Computed values

* (10-1) Ag2ZnSiO4 surface (space group Pc, no. 7), top layer O, then 2 O and, on the other side, top layer O, then Ag2ZnSi: DFT (r2SCAN) average surface energy 0.82 J/m^2, average tensile surface stress (τ11 + τ22)/2 1.6 N/m
* bixbyite In2O3, fluorine–zinc defect pair (F_{i}–Zn_{In}): DFT (r2SCAN) (remark: Zn_In–F_i(+1) can rearrange into a lower defect; Zn_In–F_i can rearrange into a lower defect; the host may rearrange around Zn_In(+1); F_i can rearrange into a lower defect) pair binding energy (Zn_{In}[+1] + F_{i}[0] ⇌ (Zn_{In}-F_{i})[+1], > 0 is attractive) 0.32 eV
* sinoite (Si2N2O), vacancy–vacancy defect pair (V_{Si}–V_{O}): hybrid DFT (HSE06) (remark: v_O–v_Si(-4) may not be converged; shallow levels aren't counted) lower limit of the stable charge-state range -4 e
* alpha-SnO (space group P4/nmm, no. 129), indium substitutional on tin: r²SCAN+rVV10 with HSE06 band edges acceptor level (0/-1) above Ev 0.11 eV, acceptor level (0/-1) below Ec 0.16 eV
* double perovskite Ba2MgWO6, magnesium-on-tungsten antisite: r²SCAN with HSE06 band edges (remark: further charges may be stable) no. of unpaired electrons for defect charge 0 4, no. of unpaired electrons for defect charge -1 3, no. of unpaired electrons for defect charge -2 2, no. of unpaired electrons for defect charge -3 1, no. of unpaired electrons for defect charge -4 0.00
* CrRh3 (space group Pm-3m), (111) surface, ending in CrRh3 over CrRh3: DFT (r2SCAN) surface energy per unit area 2.2 J/m^2
* Ag4CdSi2S7 (space group Cc, no. 9), sulfur vacancy, site 4a at 0.43 0.28 0.94: r²SCAN with HSE06 band edges (remark: further charges may be stable) no. of unpaired electrons for defect charge +2 0.00, no. of unpaired electrons for defect charge 0 0.00, no. of unpaired electrons for defect charge -1 1, no. of unpaired electrons for defect charge -2 0.00
* GeSb4S7 (space group P21/m, no. 11), sulfur-on-germanium antisite, in the growth that favours it most: r²SCAN+rVV10 with HSE06 band edges (remark: further charges may be stable) defect formation energy E^f for a mid-gap Fermi level 1.58 eV
* Ta2V0.917Ni0.083O6 (space group P42/mnm, no. 136), randomly mixed alloy: r²SCAN+U ΔH_mix 0.2 meV per atom, interaction parameter Ω 0.022 eV per shared site, ρ_calc 8.12 g/cc, volume expansion relative to Vegard's rule -0.1 %
* alpha-P3N5 (space group C2/c), (20-1) surface, ending in half a plane of P over P and N: DFT (r2SCAN) vertical relaxation of surface phosphorus (negative towards the centre of the slab) 0.11 Å
* beta-LiAsSe2, tin substitutional on arsenic: r²SCAN with HSE06 band edges acceptor level (0/-1) above Ev 0.69 eV, acceptor level (0/-1) below Ec 0.59 eV
* RbSbBrF3 (space group P-1, no. 2), tin substitutional on antimony, in the growth that favours it most: r²SCAN with HSE06 band edges energy of formation for net charge +1 with the electron chemical potential at the VBM -0.26 eV, energy of formation for net charge 0 with the electron chemical potential at the VBM 1.38 eV, energy of formation for net charge -1 with the electron chemical potential at the VBM 3.04 eV